Calculated properties

ZnIn2GeO6 (space group R3) by r2SCAN → electron effective mass 0.21 mₑ
W5V3 (space group Cmmm) by LAK (remark: doubtful: it includes the strain energy of another functional's geometry) → formation energy from the elements -0.06 eV/atom
SrMg2P2O8 (space group R3m) by r2SCAN-L → formation energy from the elements -2.59 eV/atom
ordered TiS1.5Te0.5 (space group P3m1), at 4 GPa by HSE06+D3(BJ) → volume per atom 18.2 Å³ per atom
Zr2Hf4TaMoGe4 (space group I4mm) by PET-OMAD-S (machine-learned potential) → lowest zone-center optical phonon frequency (negative if imaginary) 24.35 cm⁻¹
Na2HfCl4Br2 (space group C2/m) by PBEsol (remark: doubtful) → mh* (harmonic average over directions) 1.893 mₑ
TaV3O8 (space group R-3), in the TaIr3O8 lattice by PBEsol → magnetic moment 0.33 μB/atom
CaFeAgSi2 (space group I-4m2) by PET-OMat-S (machine-learned potential) (remark: not the ground state) → lowest zone-center optical phonon frequency (negative if imaginary) 131.3 cm⁻¹